BaAg7Zn5 in Cm by DFT-r2SCAN → electronic density of states near the Fermi level (within about 0.4 eV) 0.353 states/eV per atom
tetragonal Ti2CO in I4_1/amd, no. 141 by DFT (LDA) → electronic density of states near the Fermi level (within about 0.4 eV) 0.388 states/eV per atom